DFT results

At the r2SCAN on r2SCAN+rVV10 geometries level, a surface Si atom (bonded to 3 Si and 4 Ti, and to O of the adsorbate; level with the adsorbate-free surface's top heavy atom) beside intact adsorbed acetic acid on bare, unpassivated (001) surface of the C54 polymorph of TiSi2 (surface coverage 0.64 nm⁻²) (remark: the thin slab distorts; the surface is metastable, as it has a lower form) shows a Bader charge of Si (ground state) of 0.13 e and a Bader charge of Si (with the core hole, counting its charge) of -0.41 e. At the rev-vdW-DF2 level, CH2NH2(ads) → CH2NH(ads) + H(ads) on Al-terminated γ-TiAl(110) shows a N-H distance in the transition state (breaking bond) of 1.49 Å, a magnitude of the transition state's imaginary frequency (rigid slab) of 1327 cm-1, a net Bader charge on the adsorbate in the transition state of -1.59 e and a zero-point correction to the forward barrier of -0.24 eV. At the r2SCAN ΔSCF on r2SCAN+rVV10 geometries level, a C atom (in C2H5; bonded to 2 H and C, and to Si of the surface) of reacted C2H4 (turned into C2H5 (with H from the slab, on Si)) on Si(111), with one H on each top Si atom (coverage 0.87 per nm²) (remark: other products may be lower) shows a core-level C 1s binding energy (from the vacuum level of the adsorbate-free surface, calibrated to one measured line) of 288.78 eV. According to PBEsol on HSE06 geometries, a complex of a Ga monovacancy and interstitial H in beta-gallia [C2/m, No. 12] (net charge -1, electron spin 1/2, host Ga site with 4 bonds to O averaging 1.84 Å, symmetry close to Cs) has a net spin on all the Ga atoms of -0.01 electrons, a net spin on all the H atoms of 0.00 electrons and a net spin on all the O atoms of 1.01 electrons. According to r2SCAN with spin–orbit coupling, T2-phase Ta5GeB2 (r2SCAN-relaxed structure) has a product ρλ of resistivity and mean free path (constant mean free path, along a) of 19.3 ×10⁻¹⁶ Ω m², a product ρλ of resistivity and mean free path (constant mean free path, along c) of 22.9 ×10⁻¹⁶ Ω m² and a product ρλ of resistivity and mean free path (constant mean free path, from the conductivity's mean over directions) of 20.3 ×10⁻¹⁶ Ω m². According to harmonic transition-state theory on rev-vdW-DF2, the surface reaction CH3OH_ads → CH3O_ads + H_ads on single-crystal Ru(0001) (remark: this method missed its lab check on barriers) has a log10 of the forward rate constant in s⁻¹ (200 °C) of 7.1, a log10 of the forward rate constant in s⁻¹ (300 °C) of 8.1, a log10 of the forward rate constant in s⁻¹ (400 °C) of 8.8, a log10 of the backward rate constant in s⁻¹ (300 °C, per site at unit coverages) of 1.8 and a log10 of the reaction probability per collision from the gas (300 °C) of -1.8. According to PBEsol + dilute-defect thermodynamics, an Al self-interstitial in cubic Al2Ca [Fd-3m, No. 227] (remark: not checked against measurements; a host atom left its site as it relaxed) has an effective formation energy at low temperature (stoichiometric crystal) of 2.99 eV. According to ωB97M-V//ωB97X-D3(BJ), the pre-reaction complex of the gas-phase protolysis Al(CH3)2Cl + N2H4 → Al(NH2NH)(CH3)Cl + CH4 (S = 0) (remark: not checked against measurements) has an enthalpy at 298 K relative to the separated reactants of -121.5 kJ/mol.